First-principles data

solid Mn(C13H19)(CO)2 (C13H19 has SMILES C=CCCc1c(C)c(C)c(C)[c-]1C), molecular crystal, space group P21/c, 4 formula units per primitive cell, hypothetical packing copied from the Re analogue / rev-vdW-DF2 / density: 1.470 g/cc / unique-axis length: 13.647 Å
amorphous ternary oxide containing indium and zinc in a mole ratio of 1 to 2, O atom (bonded to 4 Zn; 3.13 Å from the defect) at an O vacancy (charge 0; the missing O was bonded to 1 In and 3 Zn; nearest metals Zn at 1.6 Å, In at 1.6 Å, Zn at 2.2 Å, Zn at 2.8 Å and In at 3.3 Å) / HSE06 on r²SCAN geometries (remark: such values missed their lab check; a learned potential made the glass; it may ionize in a larger cell) / electric quadrupole coupling constant C_Q of the O-17 nucleus: -2.51 MHz
reaction Mo(Cp)* → Mo(cyclo[CCHCHCHCH])* + H* on Si-terminated Mo5Si3(110) / rev-vdW-DF2 / r(C···H) of the scissile bond in the transition structure: 1.54 Å / abs(ν_imag) at the TS, rigid slab: 866 1/cm / Bader charge on the adsorbate in the transition state (net): -0.15 e / ZPE correction to Ea,fwd: -0.17 eV
carbon (Fd-3m), substitutional O, total magnetic moment 1 μB for q = -1 and 0 μB for q = -2 / HSE06 hybrid DFT (remark: such energies were too low in their lab check) / vertical electron photoionization energy of the defect in charge state -2: 0.22 eV / vertical PL energy, valence band hole captured by the defect at q = -2: 5.08 eV